DFT results

## Hg6TeS2Se3 (C2)
PET-OMAD-S (machine-learned potential) results
softest optical mode frequency at q = 0 (negative if unstable): 15.05 cm-1